{"formula": "Ta2CSi", "sg": "R-3m", "xc": "r²SCAN", "volume per atom [Å³/atom]": 14.0}
{"formula": "Cu2Ba2PSb", "sg": "P-6m2, No. 187", "case": "+2% (0001) biaxial strain", "xc": "GGA-PBEsol", "strain perpendicular to the (0001) plane [%]": -1.984}
{"formula": "Nb2Ta2AsP3", "sg": "C2, No. 5", "case": "uniaxial strain ∥ [010]: -2%", "xc": "GGA-PBEsol", "strain energy [meV/atom]": 4.711, "uniaxial tensile stress (negative in compression) [GPa]": -4.645}
{"formula": "zinc-blende AlP", "sg": "F-43m", "xc": "PET-OMat-S+D3(BJ) (machine-learned potential)", "volume per atom [Å³/atom]": 20.3}
{"formula": "Nb2Si6C5Ge3", "sg": "P3m1, No. 156", "xc": "PET-OMAD-S (machine-learned potential)", "remark": "doubtful: it includes the strain energy of another functional's geometry", "E_f [eV per atom]": 0.10}
{"formula": "Ti2NbCo8Cu", "sg": "Pmm2", "xc": "DFT-LDA", "remark": "doubtful: it includes the strain energy of another functional's geometry", "E_f [eV per atom]": -0.25}
{"formula": "Pt8CoFe3", "sg": "P2/m, No. 10", "xc": "EAM (force field)", "remark": "not the ground state; without LO-TO splitting", "highest optical phonon frequency at Γ [cm^-1]": 225}
{"formula": "AgZr2", "sg": "I4/mmm, No. 139", "case": "at 6 GPa", "xc": "GGA-PBEsol", "ρ0λ within the basal plane [10⁻¹⁶ Ω m²]": 12.48, "product of resistivity and electron mean free path along the c direction [10⁻¹⁶ Ω m²]": 10.96}
{"formula": "P5Br2", "sg": "R-3m, No. 166", "xc": "SCAN", "theoretical VBM–CBM gap [eV]": 0.00}
{"formula": "CrTiMg2O6", "sg": "P4/mmm, No. 123", "xc": "SevenNet-0 (machine-learned potential)", "remark": "without LO-TO splitting", "highest optical phonon frequency at Γ [cm^-1]": 697}
{"formula": "B4NPAs2", "sg": "Pmm2, No. 25", "xc": "PBE+D3(BJ)", "volume per atom [Å³/atom]": 14.8}
{"formula": "Ta3Zr2N5", "sg": "I4/mmm, No. 139", "xc": "PET-OMat-S (machine-learned potential)", "C44 [GPa]": 39.08, "Poisson's ratio νH in the Hill approximation": 0.366, "longitudinal wave velocity of the polycrystalline aggregate [km s⁻¹]": 5.674, "polycrystalline transverse sound velocity [km s⁻¹]": 2.606, "Debye temperature from elastic constants [K]": 389.2}